Calculated properties

Task: estimate the PBEsol result for a (110) slab of tetragonal MoNb5 in P4/mmm, #123 (4.6 Å film).
Answer: specific surface energy 2.49 J m-2

Q: What does HSE06 give for a neutral Ni vacancy (next to 4 Ni and 6 Si) in PdNi7Ge2Si6 in Pm (32-atom cell, from the pure elements) (remark: doubtful: it includes the strain energy of another functional's geometry)?
A: The ΔE_f is 2.47 eV.

Task: estimate the r²SCAN result for Mg2Cd2HgS5 in Cm.
Answer: formation enthalpy -1.04 eV/atom

Q: What does HSE06 give for Ti5Cu in Cmmm (remark: doubtful: it includes the strain energy of another functional's geometry)?
A: The formation enthalpy is 0.09 eV/atom.

Task: estimate the rVV10 result for S_Se[0] (site 3 of 3) in trigonal Ga8Se3S5 in P3m1, #156 (48-atom cell, from the pure elements).
Answer: ΔE_f -0.45 eV

Task: estimate the HSE06 result for orthorhombic La4PSb2As in Cmmm, #65.
Answer: calculated band gap 0.00 eV

Task: estimate the r²SCAN result for Pb substituting for Ge (next to 1 Al and 3 Ge) in AlGeP in P3m1 (1 in 8).
Answer: unit-cell parameter a 3.953 angstrom, lattice parameter c 9.712 angstrom, avg. dopant–NN distance (4 neighbors) 2.605 angstrom and ΔV/V (per-atom volumes) 2.697 %

Q: What does LDA give for a (110) slab of cubic SnZnRhIr in F-43m, #216 (8.8 Å film)?
A: The density of electronic states g(E) within roughly 0.2 eV on either side of the Fermi level is 0.579 states/eV per atom.

Q: What does r²SCAN give for the (11-20) surface of Mg2Au4AgAl in R-3m (9.1 Å film)?
A: The density of electronic states g(E) within roughly 0.2 eV on either side of the Fermi level is 0.314 states/eV per atom.

Task: estimate the LDA result for the (100) surface of Cs2TlVSe4 in I-42m (12.7 Å film).
Answer: VBM depth below vacuum 5.24 eV

Q: What does HSE06 give for C_Al[0] in hexagonal AlMoTiC in P63mc, #186 (32-atom cell)?
A: The density of electronic states g(E) within roughly 0.4 eV on either side of the Fermi level is 0.339 states/eV per atom.

Q: What does PBEsol+DMFT give for Bi_Ti in orthorhombic TiNb2HfO8 in Cmm2, #35 (1 in 4) (remark: doubtful: the run may have ended in a false, metastable or unconverged electronic or spin state)?
A: The max. long-lived d moment (PM state) is 0.908 μ_B and the instantaneous d-shell moment (maximum over sites) is 1.491 μ_B.

Q: What does r²SCAN give for Sr2AgPdAu8 in P-6m2?
A: The formation enthalpy is -0.49 eV/atom.

Task: estimate the r2SCAN+rVV10 result for Cu_Te[0] in tetragonal Bi2Cu2YTe2O4 in I4/mmm, #139 (33-atom cell).
Answer: density of electronic states g(E) within roughly 0.4 eV on either side of the Fermi level 0.164 states/eV per atom

Q: What does PET-OMat-S (machine-learned potential) give for tetragonal Ga2S2Te in I41md, #109?
A: The cell volume per atom is 27.0 Å^3/atom.

Task: estimate the r²SCAN result for monoclinic W8Nb3Ta in Cm, #8.
Answer: formation enthalpy -0.07 eV/atom

Q: What does r²SCAN give for the (101) surface of ThCr2Si2-type BaRu2As2 in I4/mmm (11.8 Å film)?
A: The specific surface energy is 1.32 J m-2.

Q: What does r²SCAN give for Ag_Ni in tetragonal Al2NiCoIr2Zr2 in P-4m2, #115 (1 in 4) (remark: doubtful)?
A: The total spin magnetic moment of the cell is 5.326 μ_B.

Q: What does r2SCAN+SOC give for Sc_Zr in hexagonal CuAgZr in P-6m2, #187 (1 in 12)?
A: The density of electronic states g(E) within roughly 0.4 eV on either side of the Fermi level is 0.639 states/eV per atom.

Q: What does r²SCAN give for hexagonal CsBrCl2 in P63/mmc, #194?
A: The conduction-band effective mass is 1.88 m_e.

Task: estimate the AM05 result for In_Ga in tetragonal SnGaMg5 in P4/mmm, #123 (1 in 8) (remark: doubtful).
Answer: density of electronic states g(E) within roughly 0.4 eV on either side of the Fermi level 0.293 states/eV per atom

Q: What does HSE06 give for cubic Al2Ti6O in Fm-3m, #225?
A: The calculated largest energy gap near the Fermi level is 0.247 eV and the calculated E_LUMO − E_HOMO is 0.247 eV.

Task: estimate the MACE-MPA-0 (machine-learned potential) result for Cr_Mo in triclinic Mo2VS4 in P-1, #2 (1 in 8).
Answer: substitution energy E_sub 0.30 eV

Task: estimate the PBEsol result for hexagonal Ni2ZrSi in P63/mmc, #194.
Answer: single-crystal elastic constant C33 300.7 GPa, single-crystal elastic constant C44 91.89 GPa, polycrystalline Poisson's ratio ν (Hill average) 0.288, longitudinal wave speed c_L in a polycrystal 6.588 km s⁻¹, S-wave velocity of the polycrystalline material 3.597 km s⁻¹ and Θ_D (elastic) 501.2 K

Q: What does HSE06 give for O_i[0] in trigonal Cd6SSe5 in P31m, #157 (36-atom cell)?
A: The calculated largest energy gap near the Fermi level is 1.594 eV and the calculated E_LUMO − E_HOMO is 1.594 eV.

Task: estimate the r2SCAN+SOC result for a neutral Nb vacancy in NbPt3 in I4/mmm (36-atom cell, Pt-rich) (remark: doubtful: it includes the strain energy of another functional's geometry).
Answer: ΔE_f 0.69 eV

Q: What does PBEsol give for a (11-20) slab of trigonal Al6AgNiPt2 in P3m1, #156 (8.4 Å film)?
A: The density of electronic states g(E) within roughly 0.2 eV on either side of the Fermi level is 0.338 states/eV per atom.

Task: estimate the LDA result for a sheet of BiIn2SbTe6 in Pm (1 layer) (remark: doubtful).
Answer: CBM depth below vacuum 4.96 eV

Q: What does PBEsol give for rhombohedral ZnKRb3P2 in R3m, #160?
A: The arithmetic mean of the Voigt and Reuss shear moduli is 7.88 GPa, the VRH Young's modulus is 20.42 GPa, the maximum zone-centre phonon frequency ω_max of the modelled cell is 408.7 cm⁻¹, the alloy formation enthalpy from the R-3m parent compounds K4ZnP2 and Rb4ZnP2 is 5.361 meV atom⁻¹, the polycrystalline Poisson's ratio ν (Hill average) is 0.295 and the longitudinal wave speed c_L in a polycrystal is 3.129 km s⁻¹.

Task: estimate the r2SCAN+rVV10 result for a (010) slab of orthorhombic Ni3CoFe2 in Cmmm, #65 (5.2 Å film).
Answer: calculated band gap 0.00 eV

Q: What does r²SCAN give for tetragonal Li2AgNaRb4Te4 in I-42m, #121?
A: The Θ_D (elastic) is 162.8 K.

Q: What does r²SCAN give for orthorhombic Ag2MgTeSe4 in Imma, #74 (remark: doubtful: it includes the strain energy of another functional's geometry)?
A: The formation enthalpy is -0.38 eV/atom.